DFT results

Crystal  Space group  Theory  Result
ordered Ga0.5Al0.5N  I-42d  DFT (r2SCAN)  rms displacement along one axis at 298 K (Ga) 0.057 Å; rms displacement along one axis at 298 K (Al) 0.057 Å; rms displacement along one axis at 298 K (N) 0.060 Å
Ru  P63/mmc  DFT (r2SCAN)  rms displacement along one axis at 298 K (Ru) 0.055 Å
Sr2CaP2  Cmc21  r2SCAN+rVV10  rms displacement along one axis at 298 K (Sr) 0.115 Å; rms displacement along one axis at 298 K (Ca) 0.102 Å; rms displacement along one axis at 298 K (P) 0.106 Å
chalcopyrite ZnSnP2  I-42d  DFT (r2SCAN)  rms displacement along one axis at 298 K (Zn) 0.100 Å; rms displacement along one axis at 298 K (Sn) 0.087 Å; rms displacement along one axis at 298 K (P) 0.087 Å
MgCo2V2O8  C2/m  r2SCAN+U  rms displacement along one axis at 298 K (Mg) 0.079 Å; rms displacement along one axis at 298 K (Co) 0.076 Å; rms displacement along one axis at 298 K (V) 0.063 Å; rms displacement along one axis at 298 K (O) 0.080 Å
K2Zr(BO3)2  R-3m  DFT (r2SCAN)  rms displacement along one axis at 298 K (K) 0.112 Å; rms displacement along one axis at 298 K (Zr) 0.074 Å; rms displacement along one axis at 298 K (B) 0.081 Å; rms displacement along one axis at 298 K (O) 0.105 Å
ordered Ba0.75Sr0.25O  Cmmm  DFT (r2SCAN)  rms displacement along one axis at 298 K (Ba) 0.093 Å; rms displacement along one axis at 298 K (Sr) 0.095 Å; rms displacement along one axis at 298 K (O) 0.114 Å
Mg2SnF6  P-31m  DFT (r2SCAN)  rms displacement along one axis at 298 K (Mg) 0.103 Å; rms displacement along one axis at 298 K (Sn) 0.109 Å; rms displacement along one axis at 298 K (F) 0.134 Å
CsBi2CuS4  Cmc21  r2SCAN+rVV10  rms displacement along one axis at 298 K (Cs) 0.134 Å; rms displacement along one axis at 298 K (Bi) 0.123 Å; rms displacement along one axis at 298 K (Cu) 0.141 Å; rms displacement along one axis at 298 K (S) 0.122 Å
Pd2Te3  P-3m1  r2SCAN+rVV10  rms displacement along one axis at 298 K (Pd) 0.099 Å; rms displacement along one axis at 298 K (Te) 0.101 Å
Pd17Se15  Pm-3m  DFT (r2SCAN)  rms displacement along one axis at 298 K (Pd) 0.098 Å; rms displacement along one axis at 298 K (Se) 0.086 Å
Li2HfF6  P-31m  DFT (r2SCAN)  rms displacement along one axis at 298 K (Li) 0.119 Å; rms displacement along one axis at 298 K (Hf) 0.075 Å; rms displacement along one axis at 298 K (F) 0.103 Å
Th2N2Te  I4/mmm  DFT (r2SCAN)  rms displacement along one axis at 298 K (Th) 0.068 Å; rms displacement along one axis at 298 K (N) 0.078 Å; rms displacement along one axis at 298 K (Te) 0.103 Å
BaDy2S4  Pnma  r2SCAN+rVV10  rms displacement along one axis at 298 K (Ba) 0.091 Å; rms displacement along one axis at 298 K (Dy) 0.084 Å; rms displacement along one axis at 298 K (S) 0.089 Å
YCuZnAs2  P3m1  DFT (r2SCAN)  rms displacement along one axis at 298 K (Y) 0.086 Å; rms displacement along one axis at 298 K (Cu) 0.120 Å; rms displacement along one axis at 298 K (Zn) 0.107 Å; rms displacement along one axis at 298 K (As) 0.085 Å
SrGeOS2  P212121  DFT (r2SCAN)  rms displacement along one axis at 298 K (Sr) 0.123 Å; rms displacement along one axis at 298 K (Ge) 0.096 Å; rms displacement along one axis at 298 K (O) 0.113 Å; rms displacement along one axis at 298 K (S) 0.126 Å
FeScF6  R-3  r2SCAN+U  rms displacement along one axis at 298 K (Fe) 0.078 Å; rms displacement along one axis at 298 K (Sc) 0.079 Å; rms displacement along one axis at 298 K (F) 0.121 Å
CuMn(PO4)2  P21/m  r2SCAN+U  rms displacement along one axis at 298 K (Cu) 0.085 Å; rms displacement along one axis at 298 K (Mn) 0.093 Å; rms displacement along one axis at 298 K (P) 0.078 Å; rms displacement along one axis at 298 K (O) 0.103 Å
Tb4N2Se3  C2/m  DFT (r2SCAN)  rms displacement along one axis at 298 K (Tb) 0.075 Å; rms displacement along one axis at 298 K (N) 0.081 Å; rms displacement along one axis at 298 K (Se) 0.093 Å
Rb2NiF4  I4/mmm  r2SCAN+U  rms displacement along one axis at 298 K (Rb) 0.114 Å; rms displacement along one axis at 298 K (Ni) 0.085 Å; rms displacement along one axis at 298 K (F) 0.114 Å
sylvite (KCl)  -  r2SCAN+rVV10  rms displacement along one axis at 298 K (K) 0.151 Å; rms displacement along one axis at 298 K (Cl) 0.152 Å
Cs2CrO4  Pnma  DFT (r2SCAN)  rms displacement along one axis at 298 K (Cs) 0.148 Å; rms displacement along one axis at 298 K (Cr) 0.121 Å; rms displacement along one axis at 298 K (O) 0.168 Å
CaMgSiO4 olivine  -  DFT (r2SCAN)  rms displacement along one axis at 298 K (Ca) 0.075 Å; rms displacement along one axis at 298 K (Mg) 0.078 Å; rms displacement along one axis at 298 K (Si) 0.065 Å; rms displacement along one axis at 298 K (O) 0.078 Å
Sr4Zr4O11  Pm  DFT (r2SCAN)  rms displacement along one axis at 298 K (Sr) 0.091 Å; rms displacement along one axis at 298 K (Zr) 0.062 Å; rms displacement along one axis at 298 K (O) 0.096 Å